r²SCAN on r²SCAN+rVV10 geometries predicts that a surface Ir atom (bonded to 9 Ir, and to O of the adsorbate; 0.1 Å above the adsorbate-free surface's top heavy atom; one of 4 alike) beside reacted H2O2 (split into H2O (on Ir) and O (on Ir)) on Ir(111) (clean surface) (surface concentration Γ = 0.98 nm⁻²) (remark: other products may be lower) has a Bader atomic charge q(Ir) in the electronic ground state of 0.15 e, a net Bader charge of the core-ionized iridium atom, core-hole charge included of -0.01 e and a spread of initial-state Ir 4f7/2 binding-energy shifts over like sites (maximum minus minimum) of 0.08 eV.